Simulation summary

cubic V6RuGe (Pm-3, cubic) was studied in r2SCAN, where its real dielectric function ε_1(633 nm) equals -6.8 and its optical dielectric constant (imaginary part, 633 nm) equals 29.
cubic Zr6AuBi (Pm-3, cubic) was studied in r2SCAN, where its real dielectric function ε_1(633 nm) equals -16 and its optical dielectric constant (imaginary part, 633 nm) equals 21.
cubic ScNiZnAl (F-43m, cubic) was studied in r2SCAN, where its real dielectric function ε_1(633 nm) equals -2.5 and its optical dielectric constant (imaginary part, 633 nm) equals 15.
Within r2SCAN, PtInGe (C2/m) is found to have a real dielectric function ε_1(633 nm) of -1.7 and an optical dielectric constant (imaginary part, 633 nm) of 24.
Ta5Mo2 (C2/m) was studied in r2SCAN, where its real dielectric function ε_1(633 nm) equals -0.46 and its optical dielectric constant (imaginary part, 633 nm) equals 20.
Within r2SCAN, monoclinic RbPbMoO5 (C2/c, monoclinic) is found to have a real dielectric function ε_1(633 nm) of 2.8 and an optical dielectric constant (imaginary part, 633 nm) of 0.07.
Ba2Ag3GaAl4 (P-4m2) was studied in r2SCAN, where its real dielectric function ε_1(633 nm) equals -12 and its optical dielectric constant (imaginary part, 633 nm) equals 16.
Within r2SCAN, Zr6AgTe2 (P-62m) is found to have a real dielectric function ε_1(633 nm) of 1.2 and an optical dielectric constant (imaginary part, 633 nm) of 21.
Within r2SCAN, trigonal Y3P2S (P-3m1, trigonal) is found to have a real dielectric function ε_1(633 nm) of 6.3 and an optical dielectric constant (imaginary part, 633 nm) of 1.4.
cubic HfMn (Pm-3m, cubic) was studied in r2SCAN, where its real dielectric function ε_1(633 nm) equals -0.61 and its optical dielectric constant (imaginary part, 633 nm) equals 6.5.
Within r2SCAN, hexagonal Ca3PdGa3Sn2 (P-62m, hexagonal) is found to have a real dielectric function ε_1(633 nm) of -2.2 and an optical dielectric constant (imaginary part, 633 nm) of 25.
hexagonal SrNi6Ga4 (P-6m2, hexagonal) was studied in r2SCAN, where its real dielectric function ε_1(633 nm) equals -5.5 and its optical dielectric constant (imaginary part, 633 nm) equals 17.
Within r2SCAN, Ba4RhAg2 (C2/m) is found to have a real dielectric function ε_1(633 nm) of -0.67 and an optical dielectric constant (imaginary part, 633 nm) of 14.
cubic V3PtC (Pm-3m, cubic) was studied in r2SCAN, where its real dielectric function ε_1(633 nm) equals -0.04 and its optical dielectric constant (imaginary part, 633 nm) equals 26.
Within r2SCAN, BaCaPd2In2 (P-3m1) is found to have a real dielectric function ε_1(633 nm) of -5.9 and an optical dielectric constant (imaginary part, 633 nm) of 12.
Within r2SCAN, tetragonal Sr2Au4SnGe3 (P-4m2, tetragonal) is found to have a real dielectric function ε_1(633 nm) of -3.4 and an optical dielectric constant (imaginary part, 633 nm) of 11.